Simulation summary

compound; space group; case; theory; remark; mean Fermi velocity [10⁵ m/s]
NiAs-type NiS; -; -; PBEsol; doubtful; 3.532
MgGa3; Pm-3m; -; r2SCAN; doubtful; 12.70
α-VIr; -; uniaxially strained by -1.5% along [100]; WC; -; 2.745
tetragonal Pd2AgZn; P4/mmm; -; rMS-RPBEl; doubtful; 9.640
orthorhombic TiGe; Cmcm; -; MS-B86bl; doubtful; 2.775
tetragonal ZrS; P4/nmm; -; optB88-vdW; doubtful; 4.658
beta-ZrSi; -; +1% (010) biaxial strain; r2SCAN; doubtful; 4.663
tetragonal RhPt3; P4/mmm; -; SCAN+rVV10; doubtful; 3.569